Computed values

Task: estimate the r²SCAN+rVV10 result for a 6-atom Pt cluster on Cu(111) (lowest flat-lying form).
Answer: minimum intra-cluster Pt-Pt bond length 2.58 Å, distance to the nearest surface Cu atom 2.47 Å, net Bader charge of the cluster -1.60 e, cluster net spin magnetic moment from Hirshfeld analysis 0.6 μ_B and cluster adhesion energy referenced to the unrelaxed gas-phase cluster in its supported shape (positive means bound) 14.10 eV

Q: What does DFT-r2SCAN give for a Zn atom (bonded to 4 O; 3.28 Å from the defect) at interstitial H (charge +1; as a hydroxyl; nearest metals Zn at 2.4 Å, Ga at 2.5 Å, Zn at 2.7 Å, Zn at 2.7 Å and Zn at 2.7 Å) in amorphous multicomponent oxide with In, Ga and Zn cations in a mole ratio of 1:1:4 (remark: not checked against measurements; a learned potential made the glass; includes a lasting rearrangement of the glass; without the cell's charged background, about 0.2 eV higher per unit of positive charge; with the core hole its sign may differ)?
A: The Zn 1s XPS binding energy shift (initial-state approximation) referenced to the mean of all Zn sites in the defect-free film is 0.11 eV and the change in the atom's initial-state Zn 1s binding energy on introducing the defect is 0.00 eV.

Task: estimate the optB88-vdW on rev-vdW-DF2 geometries result for an ordered monolayer of the thiol C11H24S (R-SH → RS* + ½ H2, R = undecyl) on bare Ag(111) (3.97 molecules per nm², 2 per cell) (remark: not checked against measurements; noisy by about 0.05 eV).
Answer: substrate work function before coating 4.81 eV

Q: What does DFT-r2SCAN give for a selenium-for-oxygen substitution in monoclinic Ga₂O₃ (threefold (two octahedral Ga neighbors) O site, neutral)?
A: The off-center displacement of Se is 0.48 Å.

Q: What does r²SCAN+rVV10 give for the ligand transfer F* + HBr → Br* + HF, which hands Br to a top Al atom (originally bonded to 3 O and 3 F) on α-Al₂O₃(0001) slab with a fluorinated surface holding 15.3 F per nm² (1.37 nm² cell)?
A: The bromine-aluminum distance in the transition-state geometry, for the bond that forms is 2.53 Å, the hydrogen-fluorine distance in the transition-state geometry, for the bond that forms is 0.96 Å, the H-Br separation at the saddle point (bond broken in the reaction) is 1.88 Å, the r‡(F-Al), shorter of two cleaved bonds is 3.11 Å, the F-Al interatomic distance at the saddle point, longer of two bonds the reaction breaks is 3.24 Å and the ω_imag at the TS, lower bound on its absolute value is 140 1/cm.

Task: estimate the transition-state theory on CCSD(T)//PBE0-D3(BJ) result for the gas-phase reaction Ir(EtCp)(CO)2 + H2 → IrH(CO)2 + EtCpH (remark: not checked against measurements; the saddle lies below the separated products; oxidative addition wasn't searched).
Answer: log10 of the pseudo-first-order rate constant in s⁻¹ at 100 Pa of co-reactant and 200 °C -14.1, log10 of the pseudo-first-order rate constant in s⁻¹ at 100 Pa of co-reactant and 300 °C -11.0 and log10 of the pseudo-first-order rate constant in s⁻¹ at 100 Pa of co-reactant and 400 °C -8.8

Task: estimate the r²SCAN on HSE06 geometries result for Al on N's site in wurtzite AlN (P63mc) (charge -1, spin 1/2, about Cs symmetry, nucleus: Al with 3 N at 1.91 to 1.92 Å and 1 Al at 2.27 Å, 2.27 Å from the atom with the most spin).
Answer: ²⁷Al quadrupolar coupling constant -2.82 MHz and local spin population from Voronoi analysis -0.003 electrons

Task: estimate the CCSD(T)//ωB97X-D3(BJ) result for the gas-phase dissociative ionization e⁻ + Si(vinyl)Cl → Si(vinyl)⁺ + Cl + 2 e⁻ (remark: not checked against measurements).
Answer: thermodynamic threshold (T = 0 K) 11.30 eV

Task: estimate the transition-state theory on rev-vdW-DF2//r²SCAN+rVV10 result for the reaction O-H* + SiMe3(NMe2) → O-SiMe3* + HNMe2 (SiMe3(NMe2) = (dimethylamino)trimethylsilane) on hydroxyl-covered wurtzite ZnO(0001) (bridging OH coverage 5.6 nm⁻²) (1.08 nm² cell, gas at 10 Pa) (remark: this method missed its lab check on sticking probabilities; a lower path may exist; includes a rearrangement of the surface; the polar slab has an unscreened field; with estimated vibrations).
Answer: log10(k/s⁻¹) from the adsorbed state at 250 °C 4.9

Task: estimate the DFT (LDA) result for rutile-type TiO₂ with 2 substitutional La on the Ti sublattice and 2 interstitial Li per 8-formula-unit cell (lowest arrangement found, stress-free, space group Ima2, the ideal rutile cell's axes a ≤ b, single domain at 0 K and fixed strain) (remark: the same calculation in r2SCAN+rVV10 missed its lab check; the cell is polar, so this may be a frozen ferroelectric's response; undoped rutile TiO2 comes out much too soft).
Answer: large-signal permittivity along b over ±1 MV/cm 37.5, induced polarization ΔP along b at E = 1 MV/cm 3.23 μC cm⁻² and dielectric energy density at an applied field of 1 MV/cm in the b direction 1.61 J/cm³

Q: What does optB88-vdW//r²SCAN+rVV10 give for the reaction Si-H* + SiH3Cl → Si-Cl* + SiH4 on Si(100)-(2×1) with two H per dimer, one on each dimer atom (1.18 nm² cell) (remark: r2SCAN+rVV10 missed its lab check on barriers)?
A: The activation barrier relative to the adsorbed state is 1.64 eV and the transition-state energy relative to the separated reactants is 1.30 eV.

Q: What does harmonic transition-state theory on rev-vdW-DF2 give for the dissociation of adsorbed CCHCH₂O into adsorbed CCHCHO and H on Co(0001) (remark: this method missed its lab check on barriers)?
A: The log10 of the forward rate constant in s⁻¹ at 200 °C is 6.9, the log10 of the forward rate constant in s⁻¹ at 300 °C is 8.1, the log10 of the forward rate constant in s⁻¹ at 400 °C is 8.9 and the log10 kb (s⁻¹ per site, unit coverages) at 300 °C is 4.4.

Q: What does DFT-PBEsol give for the band of the Si-H stretch of SiH bonded to three C (2 modes per cell) at the reacting site before the step H* + H* → H2(g) (at two neighbouring atoms of a step's edge (Si-H and Si-H); with very narrow terraces) on H-covered 4H-SiC(000-1) with bilayer steps (2.6 nm² cell)?
A: The average length of the bonds undergoing the stretching vibration is 1.512 Å.

Task: estimate the r²SCAN+rVV10 result for wurtzite AlN doped with 8.33% Sc on the cation sites ((0001) film at -2% biaxial strain, one quasi-random Al44Sc4N48 cell).
Answer: mean Z*⊥(Al), perpendicular to c 2.55 e, mean Born dynamical charge of Al along [0001] or [001] (c axis) 2.69 e, mean Z*⊥(Sc), perpendicular to c 2.98 e, mean Born dynamical charge of Sc along [0001] or [001] (c axis) 3.11 e, mean Z*⊥(N), perpendicular to c -2.58 e and mean Born dynamical charge of N along [0001] or [001] (c axis) -2.72 e

Q: What does r²SCAN with HSE06 band edges give for the phosphorus interstitial in B-Ta₂O₅ (remark: a lower state may be missing; an unsure finite-size correction; the host's gap is unsure)?
A: The transition level ε(5+/3+) measured from the VBM is 3.14 eV and the transition level ε(5+/3+) measured down from the CBM is 1.60 eV.

Task: estimate the DFT-HSE06 result for self-trapped holes (a peroxide at charge +2) in amorphous In-Ga oxide (In:Ga = 1:1) (on atoms within a few Å of an O site at the top of the valence band, originally bonded to Ga at 1.85 Å, In at 2.02 Å, In at 2.22 Å) (remark: a learned potential made the glass; not checked against measurements, and a related check on crystals missed; a single hole may be bound too weakly; one site in one model).
Answer: effective electron–electron correlation energy U -1.25 eV

Q: What does LAK give for interstitial O in a stack of monoclinic ZrO₂(010) between TiN(001) electrodes with 5.5 extra O per nm² (8.1 Å from the electrode's outer plane at interface 1, in the monoclinic ZrO2, 9.2×10¹³ per cm²) (remark: one site in one model)?
A: The stable charge state for EF at the electrode Fermi level is -2 e, the number of electrons the electrode gains from the defect, from Bader analysis is -0.71 and the oxygen Bader charge is -1.30 e.

Q: What does ωB97M-V/SMD//B3LYP-D4 give for the intermediate in the aqueous cleavage of the Si-Si bond of Si(SiH3)(OH)2-SiH3 (a cluster model of silicon) by water (3 further explicit waters, in pure water, direct path with no adduct; at this point: with the bond broken and a new group on the center)?
A: The central Si atomic charge (IAO) is 1.53 e and the IAO charge q(Si) of the leaving atom is -0.22 e.

Q: What does PBE0-D3(BJ)//ωB97X-D3(BJ) give for an intermediate of the gas-phase reaction HN(CH3)2 + Si(OCH3)(OSiH3)3 → CH3OH + Si(OSiH3)3(N(CH3)2) (singlet, whose only reacting bonds are the old H-N and the new Si-N; second reactant: a molecular model of a methoxy group; surface modeled: silica) (remark: not checked against measurements)?
A: The H_rel (298 K, separated reactants as zero) is 65.8 kJ/mol.

Q: What does HISS give for substitutional N on the O site in amorphous In-Zn-O (In:Zn = 1:1) (at an O site originally bonded to In at 2.08 Å, In at 2.09 Å, In at 2.26 Å, In at 2.33 Å) (remark: a learned potential made the glass; not checked against measurements, and a related check on crystals missed; one site in one model; includes a lasting rearrangement of the glass)?
A: The energy of the oxygen vacancy filling reaction with half a molecule of N₂ (defect charge +2 unfilled and -1 filled, Fermi level at the conduction band minimum, negative if favoured) is 0.79 eV.

Task: estimate the PBE0-D3(BJ)//ωB97X-D3(BJ) result for the gas-phase dissociative ionization e⁻ + SiMe2Br → SiMe2⁺ + Br + 2 e⁻ (remark: not checked against measurements).
Answer: thermodynamic threshold (T = 0 K) 10.88 eV

Task: estimate the optB88-vdW//r²SCAN+rVV10 result for the reaction MoCl5 → MoCl4* + Cl* at a full inhibitor layer of 3-hexyne (bound by hexyne → C6H9* + ½ H2; 3.0 per nm²), less one molecule per cell, on bare Pt(111) (1.67 nm² cell) (remark: not checked against measurements; an unconfirmed saddle).
Answer: transition-state energy relative to the separated reactants -1.03 eV, activation barrier relative to the adsorbed state 0.74 eV and transition-state energy difference between the inhibited and uninhibited surfaces (inhibited − uninhibited, each at its best site) 1.32 eV

Task: estimate the r²SCAN-D4/SMD//B3LYP-D4 with 12 explicit outer waters result for the binding of C₂H₃O₂⁻ to [Au(H₂O)₂]⁺ in water to form [Au(C₂H₃O₂)(H₂O)] and H₂O (ligand, in any protonation state: acetate) (remark: the same calculation in ωB97M-V/SMD missed its lab check; the method's mean absolute error on like measurements is 1.9 log units).
Answer: lg K for complex formation at 25 °C 4.4

Q: What does LAK on r²SCAN geometries give for an O atom (neighbours Ga at 1.87 Å (which has 4 O), Ga at 1.95 Å (5 O), In at 2.25 Å (5 O); H at 2.21 Å; 2.21 Å from the defect) at interstitial H (charge 0; as H on metal; nearest metals Zn at 1.9 Å, In at 2.2 Å, Ga at 2.2 Å, Ga at 3.1 Å and Ga at 3.3 Å) in amorphous multicomponent oxide with In, Ga and Zn cations in a mole ratio of 1:3:2 (remark: a learned potential made the glass; the structure isn't a minimum in HSE06; this form is never the stable one in HSE06)?
A: The A_iso(¹⁷O) is -48.0 MHz, the principal value of A(¹⁷O) with the smallest magnitude is -24.5 MHz, the ¹⁷O hyperfine tensor eigenvalue of second-largest magnitude is -25.1 MHz and the largest-magnitude ¹⁷O A-tensor principal component is -94.4 MHz.